DFT results

vdW-DF-cx run on HfSn2S6 (C2/m, No. 12) (remark: doubtful: it includes the strain energy of another functional's geometry) finished: formation energy = -1.01 eV/atom
DFT-HSE06 run on CaHgAs (C2/m) finished: formation energy = -0.75 eV/atom
DFT-HSE06 run on PbBi2ZrO6 (R3, No. 146) finished: formation energy = -1.79 eV/atom
MACE-MPA-0 (machine-learned potential) run on PbGe3Te4 (R-3m, No. 166) finished: formation energy = -0.17 eV/atom
SevenNet-0 (machine-learned potential) run on Mn2IrAl2B2 (Cmmm, No. 65) (remark: doubtful: it relaxed to a cell whose proportions differ from the given one's by over 8%) finished: formation energy = -0.69 eV/atom
DFT-r2SCAN run on Ba4Li8SnBiAs6 (I-42m, No. 121) finished: formation energy = -0.93 eV/atom
r2SCAN+rVV10 run on Ca2MnCl6 (R-3, No. 148) finished: formation energy = -2.38 eV/atom
DFT-PBEsol run on Ba6NiAg (P-31c) finished: formation energy = -0.03 eV/atom
SOGGA run on Mg2ZnAl (P63/mmc, No. 194) finished: formation energy = 0.06 eV/atom
DFT-HSE06 run on VTi5Al2 (R-3m, No. 166) (remark: doubtful: it includes the strain energy of another functional's geometry) finished: formation energy = -0.33 eV/atom
DFT-r2SCAN run on MnVRh10 (Imm2, No. 44) (remark: not the ground state; doubtful: it includes the strain energy of another functional's geometry) finished: formation energy = -0.17 eV/atom
DFT-r2SCAN run on TiCu2Al5 (I4/mmm, No. 139) finished: formation energy = -0.32 eV/atom